{"formula": "Ni1 Si3 U2", "sg": "Fmmm, #69", "xc": "DFT (r2SCAN)", "ΔHf [eV/atom]": -0.6}
{"formula": "Ca3 Co2 Ni7", "sg": "R-3m, #166", "xc": "DFT (r2SCAN)", "ΔHf [eV/atom]": -0.1}
{"formula": "VMo4B15", "sg": "P-6m2", "xc": "DFT-PBE", "ΔHf [eV/atom]": -0.3}
{"formula": "Al2 B2 Fe3", "sg": "Cmmm, #65", "xc": "DFT (r2SCAN)", "ΔHf [eV/atom]": -0.3}